compound, symmetry, method, result
K4Na2AsP, P-6m2, r2SCAN with spin–orbit coupling, magnitude of the valence-band spin splitting 0.00 meV; conduction-band spin splitting 0.00 meV
NaKGeO3, "Pna2_1, No. 33", r2SCAN with spin–orbit coupling, magnitude of the valence-band spin splitting 0.00 meV; conduction-band spin splitting 0.00 meV
C16H16N2, "Cc, No. 9", r2SCAN with spin–orbit coupling, magnitude of the valence-band spin splitting 0.00 meV; conduction-band spin splitting 0.00 meV
LiCu2AsS4, I-42m, r2SCAN with spin–orbit coupling, magnitude of the valence-band spin splitting 0.00 meV; spin-splitting coefficient αVB 0.08 eV Å; conduction-band spin splitting 0.00 meV